DFT results

r2SCAN with HSE06 band edges run on In3PO4 (P6_3, No. 173), substitutional S on the O site (SO), Wyckoff 2b, x = 1/3, y = 2/3, z = 0.19, at the chemical potential limit most favourable to the defect (remark: further charges may be stable) finished: defect formation energy at mid-gap = 1.16 eV